{"formula": "GaAlNP", "sg": "P-4m2", "case": "Sn_Al center, 1 out of 8", "xc": "HSE06 hybrid DFT", "substitution energy E_sub [eV]": 2.52}
{"formula": "TiSi2C3", "sg": "P3m1", "case": "Hf_Ti center, 1 out of 9", "xc": "DFT-LDA", "remark": "doubtful: it includes the strain energy of another functional's geometry", "substitution energy E_sub [eV]": 0.33}
{"formula": "Ba4Sb3", "sg": "I-43d", "case": "Sr_Ba center, 1 out of 16", "xc": "MACE-MPA-0 (machine-learned potential)", "substitution energy E_sub [eV]": 0.09}
{"formula": "C14 TaCo2", "sg": "P63/mmc", "case": "Sc_Ta center, 1 out of 12", "xc": "HSE06 hybrid DFT", "remark": "doubtful", "substitution energy E_sub [eV]": -0.32}